Calculated properties

With r²SCAN, we obtain for zircon-type ScPO4 (#141) a density of 3.69 g/cm³, an energy above competing phases of -151 meV/atom and a cohesive energy of 6.29 eV/atom. In the lab, it shows a density of 3.71 g/cm³ (pretulite, calculated from X-ray cell). With r2SCAN+rVV10, we obtain for CaIn2As2 (#194) a calculated band gap of 0.4 eV.